Q: What does TASK give for orthorhombic ZnSiN₂ (using the r²SCAN-relaxed structure)?
A: The calculated minimum vertical gap between the valence and conduction bands is 4.89 eV.